rev-vdW-DF2 predicts that the elementary step W(CH3)6(ads) + H(ads) → W(CH3)5(ads) + CH4(ads) on tetragonal WSi2(112) (Si termination) precovered with 7.2 H nm⁻² (1.24 nm² cell) has a W-C distance in the transition state (breaking bond) of 2.37 Å, a C-H distance in the transition state (forming bond) of 1.57 Å, a magnitude of the transition state's imaginary frequency (rigid slab) of 863 cm-1, a net Bader charge on the adsorbate in the transition state of -0.28 e and a zero-point correction to the forward barrier of -0.03 eV.